When the splitting of GeF$_{3}$-OSiH$_{3}$ (model cluster for the oxide of SiGe) at its Ge–O bond by HF together with H$_{3}$O⁺ in aqueous medium (microsolvated by 3 additional H2O, c(preassociated etchant) = 1 mol/L, associative path) is calculated with ωB97M-V/C-PCM//B3LYP-D4 (remark: this method missed its lab check; the change with temperature is unreliable; rough, as its top isn't a saddle), the log10 of the Eyring rate constant per bond (s⁻¹) at 80 °C and 1 M preassociated etchant is 3.3. When Ge-Si bond oxidation in an aqueous medium with H$_{2}$O$_{2}$ as the oxidizing agent (SiGe represented by a GeHF$_{2}$-SiH$_{3}$ cluster) (explicit solvation by 3 extra waters, 1 molar etchant, oxidation in more than one elementary step) is calculated with r2SCAN-D4/SMD//B3LYP-D4 (remark: this method missed its lab check; the change with temperature is unreliable; ωB97M-V's barriers for Ge and SiGe are far above those from measured etch rates), the base-10 logarithm of the per-bond Eyring rate in s⁻¹ at 80 °C and an etchant concentration of 1 mol L⁻¹ is 5.1. We ran ωB97M-V/C-PCM//B3LYP-D4 on Si-Ge bond oxidation in an aqueous medium with H$_{2}$O$_{2}$ as the oxidizing agent (SiGe represented by a SiH$_{2}$(OH)-Ge(GeH$_{3}$)$_{3}$ cluster) (explicit solvation by 3 extra waters, 1 molar etchant, oxidation in more than one elementary step) (remark: this method missed its lab check; the change with temperature is unreliable; ωB97M-V's barriers for Ge and SiGe are far above those from measured etch rates) and found that its base-10 logarithm of the per-bond Eyring rate in s⁻¹ at 80 °C and an etchant concentration of 1 mol L⁻¹ is -3.3. We ran r2SCAN-D4/SMD//B3LYP-D4 on water attack on the SiN_x model cluster Si(OH)$_{3}$-NH$_{2}$ in the aqueous phase with rupture of the Si–N bond (pure water, 4 explicit water molecules added, via the associative pathway) (remark: this method missed its lab check; the change with temperature is unreliable; ωB97M-V's Si-N barriers are far below those from measured etch rates) and found that its log10(k$_{Eyring}$/s⁻¹) per bond at 80 °C in pure water is 6.0 and its log10(k$_{Eyring}$/s⁻¹) per bond at 160 °C in pure water is 5.3. When the aqueous cleavage of the Si-N bond of Si(NH2)2F-NHSiH3 (a cluster model of silicon nitride) by F⁻ (1 further explicit water, etchant at 1 mol/L, associative path) is calculated with LC-ωPBE-D3(BJ)/SMD//B3LYP-D4 (remark: this method missed its lab check; the change with temperature is unreliable; with so few waters the separated reactants lie too high, so the etchant seems too reactive; ωB97M-V's Si-N barriers are far below those from measured etch rates), the base-10 logarithm of the per-bond Eyring rate in s⁻¹ at 80 °C and an etchant concentration of 1 mol L⁻¹ is -0.6. When HF-mediated Si–O bond scission in the SiO$_{2}$ model cluster Si(OH)$_{3}$-OSiH$_{3}$ in water (no further explicit waters, etchant at 1 mol/L, associative path) is calculated with PBE0-D3(BJ)/SMD//B3LYP-D4 (remark: this method missed its lab check; the change with temperature is unreliable), the base-10 logarithm of the per-bond Eyring rate in s⁻¹ at 80 °C and an etchant concentration of 1 mol L⁻¹ is -2.7. We ran ωB97M-V/C-PCM//B3LYP-D4 on F⁻-induced Si–O scission of Si(NH$_{2}$)$_{3}$-OSiH$_{3}$ (SiON cluster model) in water (1 M etchant, 3 more waters treated explicitly, associative channel) (remark: this method missed its lab check; the change with temperature is unreliable) and found that its base-10 logarithm of the per-bond Eyring rate in s⁻¹ at 80 °C and an etchant concentration of 1 mol L⁻¹ is 0.7. We ran LC-ωPBE-D3(BJ)/SMD//B3LYP-D4 on the aqueous oxidation of the Si-Si bond of SiH3-SiH3 (a cluster model of silicon) by H2O2 with NH3 (multi-step oxidation pathway, 3 extra explicit waters, 1 mol L⁻¹ pre-associated etchant) (remark: this method missed its lab check; the change with temperature is unreliable) and found that its log10 of the Eyring rate constant per bond (s⁻¹) at 80 °C and 1 M preassociated etchant is -4.6. When the oxidation of the Si–H bond in the SiGe cluster model SiH(GeH$_{3}$)F–H by HO$_{2}$⁻ in water (explicit solvation by 3 extra waters, 1 molar etchant, oxidation in more than one elementary step) is calculated with PBE0-D3(BJ)/SMD//B3LYP-D4 (remark: this method missed its lab check; the change with temperature is unreliable), the base-10 logarithm of the per-bond Eyring rate in s⁻¹ at 80 °C and an etchant concentration of 1 mol L⁻¹ is 4.7. We ran ωB97M-V/C-PCM//B3LYP-D4 on the aqueous cleavage of the Ge-O bond of GeF3-OSiH3 (a cluster model of SiGe's oxide) by F⁻ (3 further explicit waters, etchant at 1 mol/L, associative path) (remark: this method missed its lab check; the change with temperature is unreliable) and found that its base-10 logarithm of the per-bond Eyring rate in s⁻¹ at 80 °C and an etchant concentration of 1 mol L⁻¹ is 4.3. We ran ωB97M-V/C-PCM//B3LYP-D4 on the rupture of the Si–Cl bond in SiCl$_{3}$-Cl by hydrolysis in aqueous medium with HF as promoter (1 M etchant, 3 more waters treated explicitly, associative channel) (remark: this method missed its lab check; the change with temperature is unreliable) and found that its base-10 logarithm of the per-bond Eyring rate in s⁻¹ at 80 °C and an etchant concentration of 1 mol L⁻¹ is 2.0. When the aqueous oxidation of the Si-H bond of SiH(GeH3)F-H (a cluster model of SiGe) by peracetic acid (3 further explicit waters, etchant at 1 mol/L, multistep oxidation) is calculated with ωB97M-V/C-PCM//B3LYP-D4 (remark: this method missed its lab check; the change with temperature is unreliable), the base-10 logarithm of the per-bond Eyring rate in s⁻¹ at 80 °C and an etchant concentration of 1 mol L⁻¹ is -2.9. We ran LC-ωPBE-D3(BJ)/SMD//B3LYP-D4 on the aqueous cleavage of the Si-N bond of Si(NH2)2(OH)-NH2 (a cluster model of silicon nitride) by acid hydrolysis with H3O⁺ (3 further explicit waters, etchant at 1 mol/L, associative path) (remark: this method missed its lab check; the change with temperature is unreliable; ωB97M-V's Si-N barriers are far below those from measured etch rates) and found that its base-10 logarithm of the per-bond Eyring rate in s⁻¹ at 80 °C and an etchant concentration of 1 mol L⁻¹ is 7.3 and its base-10 logarithm of the per-bond Eyring rate in s⁻¹ at 160 °C and an etchant concentration of 1 mol L⁻¹ is 8.6. When the aqueous cleavage of the Si-O bond of Si(OSi(OH)3)2(OH)-OSi(OH)3 (a cluster model of SiO2) by water (pure water, 3 explicit water molecules added, via the associative pathway) is calculated with r2SCAN-D4/SMD//B3LYP-D4 (remark: this method missed its lab check; the change with temperature is unreliable), the log10(k$_{Eyring}$/s⁻¹) per bond at 80 °C in pure water is 0.9 and the log10(k$_{Eyring}$/s⁻¹) per bond at 160 °C in pure water is 1.1. We ran r2SCAN-D4/SMD//B3LYP-D4 on the aqueous cleavage of the Si-C bond of Si(OH)3-C≡CH (a cluster model of a low-k film, as made or after a plasma) by acid hydrolysis with H3O⁺ (1 M etchant, 3 more waters treated explicitly, associative channel) (remark: this method missed its lab check; the change with temperature is unreliable; probably too high, as the hydronium must stay beside the bond) and found that its base-10 logarithm of the per-bond Eyring rate in s⁻¹ at 80 °C and an etchant concentration of 1 mol L⁻¹ is -7.8 and its base-10 logarithm of the per-bond Eyring rate in s⁻¹ at 160 °C and an etchant concentration of 1 mol L⁻¹ is -5.9. When water attack on cluster-modeled Sc$_{2}$O$_{3}$ (Sc(OH)$_{2}$(H$_{2}$O)-OSc(OH)$_{2}$(H$_{2}$O)) with Sc-O bond rupture in aqueous solution (microsolvated by 3 additional waters, hydrolysis in pure water) is calculated with r2SCAN-D4/SMD//B3LYP-D4 (remark: this method missed its lab check; the change with temperature is unreliable; the metal has fewer neighbors than in many solids, so may react far more easily than its film; the metal may hold too few waters; ωB97M-V's barriers on metals are below measured ones; forms with a further bridge, which can be much lower, were left out), the log10(k$_{Eyring}$/s⁻¹) per bond at 80 °C in pure water is 7.1 and the log10(k$_{Eyring}$/s⁻¹) per bond at 160 °C in pure water is 8.1. We ran ωB97M-V/C-PCM//B3LYP-D4 on the aqueous cleavage of the Si-O bond of Si(OH)2-O in the ring Si(OH)2O(SiH2O)3 (a cluster model of SiO2) by water (pure water, 3 explicit water molecules added, via the associative pathway) (remark: this method missed its lab check; the change with temperature is unreliable) and found that its log10(k$_{Eyring}$/s⁻¹) per bond at 80 °C in pure water is -3.0 and its log10(k$_{Eyring}$/s⁻¹) per bond at 160 °C in pure water is -1.9. We ran PBE0-D3(BJ)/SMD//B3LYP-D4 on the aqueous cleavage of the Si-As bond of SiH2(OH)-AsH2 (a cluster model of arsenic-doped silicon) by HF (1 M etchant, 3 more waters treated explicitly, associative channel) (remark: this method missed its lab check; the change with temperature is unreliable) and found that its base-10 logarithm of the per-bond Eyring rate in s⁻¹ at 80 °C and an etchant concentration of 1 mol L⁻¹ is 3.2. When acid hydrolysis of the Si–N bond in the silicon nitride cluster model SiF$_{3}$-N(SiH$_{3}$)$_{2}$ by H$_{3}$O⁺ in aqueous solution (1 M etchant, 3 more waters treated explicitly, associative channel) is calculated with LC-ωPBE-D3(BJ)/SMD//B3LYP-D4 (remark: this method missed its lab check; the change with temperature is unreliable; ωB97M-V's Si-N barriers are far below those from measured etch rates), the base-10 logarithm of the per-bond Eyring rate in s⁻¹ at 80 °C and an etchant concentration of 1 mol L⁻¹ is 1.3 and the base-10 logarithm of the per-bond Eyring rate in s⁻¹ at 160 °C and an etchant concentration of 1 mol L⁻¹ is 1.2. We ran PBE0-D3(BJ)/SMD//B3LYP-D4 on Si-N bond breaking in silicon nitride (modeled by the cluster Si(NH$_{2}$)$_{3}$-NH$_{2}$) by H2O with assistance from 1,2-ethanediamine in aqueous solution (1 M etchant, 3 more waters treated explicitly, associative channel) (remark: this method missed its lab check; the change with temperature is unreliable; ωB97M-V's Si-N barriers are far below those from measured etch rates) and found that its base-10 logarithm of the per-bond Eyring rate in s⁻¹ at 80 °C and an etchant concentration of 1 mol L⁻¹ is 3.5. We ran LC-ωPBE-D3(BJ)/SMD//B3LYP-D4 on the aqueous cleavage of the Y-O bond of Y(OH)2(H2O)-OY(OH)2(H2O) (a cluster model of Y2O3) by HF (3 further explicit waters, etchant at 1 mol/L, a path on which the metal first binds the new group) (remark: this method missed its lab check; the change with temperature is unreliable; the metal has fewer neighbors than in many solids, so may react far more easily than its film; the metal may hold too few waters; ωB97M-V's barriers on metals are below measured ones; forms with a further bridge, which can be much lower, were left out) and found that its base-10 logarithm of the per-bond Eyring rate in s⁻¹ at 80 °C and an etchant concentration of 1 mol L⁻¹ is 7.8. We ran PBE0-D3(BJ)/SMD//B3LYP-D4 on the aqueous cleavage of the Si-O bond of Si(OSiH3)(OH)2-OSiH3 (a cluster model of SiO2) by H2SO4 (3 further explicit waters, etchant at 1 mol/L, its parts already together, associative path) (remark: this method missed its lab check; the change with temperature is unreliable) and found that its log10 of the Eyring rate constant per bond (s⁻¹) at 80 °C and 1 M preassociated etchant is 0.4 and its log10 of the Eyring rate constant per bond (s⁻¹) at 160 °C and 1 M preassociated etchant is 0.7. We ran LC-ωPBE-D3(BJ)/SMD//B3LYP-D4 on rupture of the Si–O linkage of Si(OSiH$_{3}$)$_{2}$(OH)-OSiH$_{3}$ (a molecular model of SiO$_{2}$) on attack by HF together with CH3COOH in water (microsolvated by 3 additional H2O, c(preassociated etchant) = 1 mol/L, associative path) (remark: this method missed its lab check; the change with temperature is unreliable) and found that its log10 of the Eyring rate constant per bond (s⁻¹) at 80 °C and 1 M preassociated etchant is 2.8. We ran PBE0-D3(BJ)/SMD//B3LYP-D4 on the aqueous oxidation of the Si-Si bond of SiH2(SiH3)-SiH3 (a cluster model of silicon) by H2O2 with F⁻ (multi-step oxidation pathway, 3 extra explicit waters, 1 mol L⁻¹ pre-associated etchant) (remark: this method missed its lab check; the change with temperature is unreliable) and found that its log10 of the Eyring rate constant per bond (s⁻¹) at 80 °C and 1 M preassociated etchant is -2.1.